Ir2AgZn9 (space group P4/mmm), Al substituting for Zn (site 1 of 4), 1 in 36 | HSE (remark: doubtful: it includes the strain energy of another functional's geometry) | energy of substitution 0.1 eV
tetragonal C1 Hf1 N1 Zr1 (space group I-4m2), P_C center, 1 out of 8 | GGA-PBEsol | energy of substitution 1.2 eV
tetragonal Ge1 Mo1 O8 Y2 (space group I-4), Si_Ge center, 1 out of 4 | GGA-PBEsol | energy of substitution -3.0 eV
tetragonal Ba1 Ge2 Ni1 Sn1 (space group I4mm), Pt_Ni center, 1 out of 5 | r²SCAN | energy of substitution -1.3 eV
Ta5V5Ge6 (space group Amm2), Ga substituting for Ge (site 2 of 4), 1 in 12 | GGA-PBEsol | energy of substitution 0.4 eV
D0c Pt3Al, Ga_Al center, 1 out of 8 | DFT-LDA (remark: doubtful: it includes the strain energy of another functional's geometry) | energy of substitution 1.0 eV
MgHgS2 (space group P1), Cd substituting for Mg (site 1 of 2), 1 in 8 | r²SCAN | energy of substitution 1.7 eV
tetragonal Ag1 In1 Mg2 Se4 (space group I-42m), Ga_In center, 1 out of 5 | DFT-LDA (remark: doubtful: it includes the strain energy of another functional's geometry) | energy of substitution -0.1 eV
monoclinic In3 S6 Sb1 (space group P21/m), Hf_Sb center, 1 out of 4 | optB88-vdW (remark: doubtful: it includes the strain energy of another functional's geometry) | energy of substitution -3.1 eV
cubic Cu1 Rh1 Sn1 Ti1 (space group F-43m), Hf_Ti center, 1 out of 8 | GGA-PBEsol | energy of substitution -0.1 eV
Cu2CdSiS2Te2 (space group C2), Cl substituting for Te, 1 in 8 | r²SCAN (remark: doubtful) | energy of substitution 0.4 eV
tetragonal Ga2 Ir2 La1 (space group I4/mmm), Sn_Ga center, 1 out of 10 | HSE | energy of substitution 0.6 eV
CsRbSn2O3 (space group R-3m), P substituting for O, 1 in 12 | r²SCAN | energy of substitution 4.9 eV
trigonal Ir1 Sn1 (space group P-3m1), vanadium atom occupying a tin lattice site, 1 out of 18 | MS-B86bl (remark: doubtful: it includes the strain energy of another functional's geometry) | energy of substitution 0.7 eV
tetragonal B2 Fe1 W2 (space group P4/mbm), Se_B center, 1 out of 12 | DFT-LDA (remark: doubtful: it includes the strain energy of another functional's geometry) | energy of substitution 4.5 eV
rhombohedral ordered Hf0.25Zr0.25Ti0.5N (space group R-3m), W_Hf center, 1 out of 4 | rev-vdW-DF2 (remark: doubtful: it includes the strain energy of another functional's geometry) | energy of substitution 3.6 eV
PdTeI (space group P42/mmc), Cu substituting for Pd, 1 in 8 | PET-OMat-S (machine-learned potential) | energy of substitution 0.9 eV
Ca2Cu3InGa4 (space group P-4m2), Ge substituting for In, 1 in 4 | r2SCAN+rVV10 | energy of substitution -0.1 eV
trigonal C4 Hf1 Si2 W1 (space group P3m1), In_Si center (site 1 of 2), 1 out of 8 | r²SCAN | energy of substitution 2.6 eV
C15 NbCr2, Na_Cr center, 1 out of 16 | vdW-DF-cx (remark: doubtful: it includes the strain energy of another functional's geometry) | energy of substitution 4.6 eV
cubic perovskite BaZrO3, Co_Zr center, 1 out of 8 | DFT-LDA (remark: doubtful: it includes the strain energy of another functional's geometry) | energy of substitution 9.3 eV
monoclinic As2Se3 (space group P21/c), Hg_As center (site 1 of 2), 1 out of 16 | HSE06+D3(BJ) (remark: doubtful: it includes the strain energy of another functional's geometry) | energy of substitution 1.3 eV
behoite (BeH2O2), Au_Be center, 1 out of 8 | r²SCAN | energy of substitution 8.4 eV
alpha-SnO (space group P4/nmm), Lu substituting for Sn, 1 in 16 | rVV10 | energy of substitution -2.7 eV